Computed values

Crystal	System	Method	Distance from Pb to O (the 3 nearest O) [Å]	Stretching force constant between Pb and O (the 3 nearest O) [eV/Å²]	Distance from Pb to O (the 4th nearest O) [Å]	Stretching force constant between Pb and O (the 4th nearest O) [eV/Å²]
zincite (ZnO)	Zn-site Pb (Pb_Zn), neutral charge state	r²SCAN	2.30	6.2	2.37	4.4